Simulation summary

LDA (VWN) predicts that ScNiPdIn (F-43m, #216) has a near-Fermi-level density of states (DOS, window half-width ≈ 0.2 eV) of 0.568 states/eV per atom and a Fermi-surface average of v_F of 5.492 10⁵ m/s. r²SCAN+rVV10 gives MgIr2In (Fm-3m) a near-Fermi-level density of states (DOS, window half-width ≈ 0.2 eV) of 0.261 states/eV per atom, a Fermi-surface average of v_F of 9.889 10⁵ m/s, an orientationally averaged unscreened plasma frequency of 6.579 eV and an orientation-averaged ρλ product of 11.45 10⁻¹⁶ Ω m². DFT-LDA gives Nb2RuAg (P4/mmm, #123) a near-Fermi-level density of states (DOS, window half-width ≈ 0.2 eV) of 0.792 states/eV per atom and a Fermi-surface average of v_F of 4.890 10⁵ m/s. DFT (PBEsol) gives TiTa3C2P2 (P3m1, #156) (in the unit cell of TiV3C2P2) a near-Fermi-level density of states (DOS, window half-width ≈ 0.2 eV) of 0.228 states/eV per atom. r2SCAN meta-GGA predicts that LaPt2Zn3 (P6/mmm) (on the lattice of SrPt2Zn3) has a near-Fermi-level density of states (DOS, window half-width ≈ 0.2 eV) of 0.440 states/eV per atom, an orientationally averaged unscreened plasma frequency of 5.619 eV, a free-carrier plasma energy in the ab plane of 3.887 eV, a c-axis unscreened plasma energy of 8.031 eV, an orientation-averaged ρλ product of 13.04 10⁻¹⁶ Ω m² and an in-plane ρ_0 × λ (⊥ c) of 23.27 10⁻¹⁶ Ω m². SG4 predicts that PdPtNi2GeSi (P4mm, #99) has a near-Fermi-level density of states (DOS, window half-width ≈ 0.2 eV) of 0.174 states/eV per atom, a Voigt–Reuss–Hill shear modulus of 67.67 GPa, a Young's modulus E in the Hill approximation of 183.5 GPa, a second-order elastic constant C11 of 265.5 GPa, a second-order elastic constant C12 of 190.9 GPa and a second-order elastic constant C13 of 161.3 GPa. LAK gives Ge4PbC3 (P3m1) (on the lattice of Ge4SnC3) (remark: doubtful) a near-Fermi-level density of states (DOS, window half-width ≈ 0.2 eV) of 0.209 states/eV per atom. r2SCAN meta-GGA gives LaNiAs (P6_3/mmc, #194) a near-Fermi-level density of states (DOS, window half-width ≈ 0.2 eV) of 0.374 states/eV per atom.